We ran r2SCAN+rVV10 on the reaction Cl* + H* → HCl(g) (recombinative desorption) with one atom from each of two neighbouring top atoms that aren't dimerised (SiH-Cl and GeH-H) on otherwise H-passivated Si(001)-2×1 surface (2.36 nm² surface cell) and found that its zero-point correction to the activation barrier is -0.09 eV and its zero-point correction to the reaction energy (to the separated products) is -0.06 eV. We ran r2SCAN+rVV10 on the reaction O-SiMe3* + AlMe3 → O-AlMe2* + SiMe4 (inhibitor's displacement; following O-H* + SiMe3(NMe2) → O-SiMe3* + HNMe2; the grafted Si is bonded to one O of the surface) on α-cristobalite SiO2(101) with 4.9 single silanols per nm² (1.63 nm² cell) and found that its zero-point correction to the activation barrier (from the adsorbed state) is 0.00 eV, its zero-point correction to the transition-state energy (relative to the separated reactants) is 0.02 eV, its zero-point correction to the adsorption energy before reaction is 0.01 eV and its zero-point correction to the reaction energy (from the separated reactants to the separated products) is 0.04 eV.